Computed values

1. the gas-phase dissociative electron attachment e⁻ + Cu(nacnac)(N2) → Cu(N2) + nacnac⁻, nacnac: N,N'-dimethyl-2,4-pentanediiminato: PBE0-D3(BJ)//ωB97X-D3(BJ) (remark: not checked against measurements; a ligand is only loosely held, with no true bond) reaction threshold energy from thermochemistry at 0 K 2.36 eV
2. hydroxylated (-111) face of monoclinic-phase HfO2 with singly coordinated OH at 2.3 nm⁻² and bridging OH at 2.3 nm⁻², loss peak (mostly the O-H stretch of OH bonded to Hf) in the infrared difference spectrum (after less before, reacting groups only, field normal to the surface, 20 cm-1 line width) of the step O-H* + O-Hf(OH)3* → (O)2Hf(OH)2* + H2O (earlier: HfCl4 binds at O-H and loses Cl as HCl, then H2O replaces the grafted group's Cl with OH, releasing HCl (three times)), 1.3 nm² cell: r²SCAN+rVV10 (remark: not checked against measurements; the product may have lower forms) IR int. loss (normalized per cell, height-matched single line) 130 km/mol
3. bixbyite yttrium(III) oxide, Sb_Y defect, charge +1, spin 1/2, on the Y site with 6 O at a mean 2.28 Å, about C3 symmetry, nucleus: Y with 6 O at 2.24 to 2.36 Å, 3.52 Å from the atom with the most spin, mean of 3 alike: hybrid DFT (HSE06) (remark: this charge is never the stable one; the isotropic part lacks core polarization) yttrium-89 principal hyperfine coupling closest to zero -1.08 MHz, yttrium-89 principal hyperfine coupling of intermediate magnitude -1.29 MHz, ⁸⁹Y HFC principal value (largest in magnitude) -1.49 MHz
4. hydroxylated α-cristobalite SiO2(101) (single silanols, 4.9 OH/nm²), reaction O-Sn(tBu)(NMe2)2* + H2O → O-Sn(tBu)(NMe2)(OH)* + HNMe2 (co-reactant's ligand exchange; following O-H* + Sn(tBu)(NMe2)3 → O-Sn(tBu)(NMe2)2* + HNMe2; the grafted Sn is bonded to one O of the surface), 1.63 nm² cell: transition-state theory on RPBE//r²SCAN+rVV10 (remark: r2SCAN+rVV10 missed its lab check on barriers) log10(k/s⁻¹) from the adsorbed state at 300 °C 8.7, log10(k/s⁻¹) from the adsorbed state at 400 °C 9.1
5. amorphous Ga-Zn mixed oxide with a molar Ga-to-Zn ratio of 1:2, O atom (bonded to 1 Ga and 3 Zn; 3.98 Å from the defect) at an O vacancy (charge +2; the missing O was bonded to 4 Zn; nearest metals Zn at 2.2 Å, Zn at 2.6 Å, Zn at 2.8 Å, Ga at 3.1 Å and Zn at 3.3 Å): DFT (r2SCAN) (remark: not checked against measurements; a learned potential made the glass; includes a lasting rearrangement of the glass; without the cell's charged background, about 0.2 eV higher per unit of positive charge; with the core hole its sign may differ) initial-state contribution to the O 1s binding energy shift from the average over O atoms in the defect-free film -0.22 eV, initial-state O 1s core-level binding energy shift relative to the same atom in the defect-free structure 0.11 eV
6. pristine wurtzite ZnO(10-10), C atom (in C3H7O; bonded to H, O and 2 C) of the adsorbed product of the step Ti(OiPr)4 → Ti(OiPr)3* + OiPr*, coverage 0.75 per nm²: PBEsol ΔSCF on r²SCAN+rVV10 geometries (remark: its lab check passed, but had no case like this; the product may have lower forms) E_B(C 1s) (adsorbate-free surface E_vac = 0, calibrated to one experimental line) 290.90 eV
7. amorphous-phase In2O3, In atom (neighbours O at 2.04, 2.09, 2.12 and 2.12 Å; nearest metal In at 3.10 Å; 3.42 Å from the defect) at interstitial H (charge +1; as a hydroxyl; nearest metals In at 2.6 Å, In at 2.6 Å, In at 2.6 Å, In at 2.7 Å and In at 2.8 Å): LAK on r²SCAN geometries (remark: such values missed their lab check, which had only other elements; a learned potential made the glass) ¹¹⁵In quadrupolar coupling constant C_Q 218 MHz, EFG tensor asymmetry 0.23
8. α-aluminium oxide (space group R-3c), C_Al–V_O pair, net spin 0 μB at charge +1 and 1 μB at charge 0, in a metastable form at charge +1: DD-r²SCAN (remark: it has rearranged away from the named sites; one charge is never the lowest (negative U); such values missed their lab check) energy released on relaxing charge state +1 from the equilibrium geometry of charge state 0 to its own 1.91 eV, electron–phonon coupling strength (Huang–Rhys factor) in charge state +1, from the geometry of charge state 0 25, ħΩ (charge +1, +1/0 configuration coordinate) 72 meV, energy released on relaxing charge state 0 from the equilibrium geometry of charge state +1 to its own 1.88 eV, electron–phonon coupling strength (Huang–Rhys factor) in charge state 0, from the geometry of charge state +1 26, ħΩ (charge 0, +1/0 configuration coordinate) 65 meV
9. reaction HCOOH* → HCO* + OH* on Ru(0001) precovered with 2.9 tmm per nm², 1.02 nm² cell, tmm: trimethylenemethane: r²SCAN+rVV10//rev-vdW-DF2 (remark: the same calculation in rev-vdW-DF2 missed its lab check on clean surfaces' barriers; any barrier to entering the layer is left out) TS energy vs. gas-phase reactant -0.63 eV
10. wurtzite GaN (space group P63mc), Cd on Ga's site next to Zn on Ga's site, charge -1, spin 1/2, about C1 symmetry: DD-PBE0 on HSE06 geometries total cadmium spin population 0.04 electrons, total gallium spin population -0.01 electrons, total nitrogen spin population 0.94 electrons, total zinc spin population 0.03 electrons
11. bare Si0.5Ge0.5(100) slab with surface dimers buckled in a p(2 × 2) pattern, Hf atom (in C9H17HfN2; bonded to 2 N and 5 C, and to Ge of the surface) of reacted HfCp(NMe2)3 (split into C9H17HfN2 (on Ge) and C2H6N (on Si)), coverage 0.82 per nm²: HSE06 ΔSCF on r²SCAN+rVV10 geometries (remark: its lab check passed, but had no case like this; one random arrangement of the alloy; its calibration, in a metal, may not carry over; other products may be lower; less sure for a transition metal in a compound) E_B(Hf 4f7/2) (adsorbate-free surface E_vac = 0, calibrated to one experimental line) 20.36 eV
12. wurtzite CdS (space group P63mc), Au on Cd's site: r²SCAN+rVV10 with HSE06 band edges (remark: a further charge may be stable; this method missed its lab check) highest stable defect charge state 0.00 e, minimum stable charge q_min -1 e